Sb8Se5STe6 in Cm, +3% uniaxial strain along [100], other dimensions held / HSE06+D3(BJ) / calculated energy band gap: 0.72 eV
MnNiSi in P63/mmc, at 3 GPa / PBEsol+DMFT / calculated energy band gap: 0.00 eV
Pb$_2$Cd$_2$SnSe$_5$ in C2/m, monoclinic / hybrid DFT (HSE06) / calculated energy band gap: 0.68 eV
CdGa4P4S in R3m, -0.75% biaxial strain in the (10-10) plane / DFT (r2SCAN) / calculated energy band gap: 1.85 eV